Calculations on the reaction HfCl4 → HfCl3* + Cl* at a full inhibitor layer of pinacolborane (bound by HBpin + H* → BC6H12O2* + H2; 3.3 per nm²) on amorphous HfO2 surface with an OH density of 6.7 nm⁻² (1.19 nm² cell, gas at 10 Pa) with transition-state theory on rev-vdW-DF2//r2SCAN+rVV10 (remark: not checked against measurements; from a constrained structure, not a true saddle; one patch of a glass that a learned potential made; the top may be a constrained point on the way into the layer; with estimated vibrations) yield a log10 of the first-order rate constant for reaction of the adsorbed species, in s⁻¹, at 250 °C of -21.1.